Calculated properties

Formula & Theory & Shortest C-N distance (adsorbate C, surface N) [Å] & Shortest H-Ta distance (adsorbate H, surface Ta) [Å] \\
\hline
TaHCp2(NH) adsorbed on N-terminated ε-TaN(10-11) & rev-vdW-DF2 & 1.48 & 2.05 \\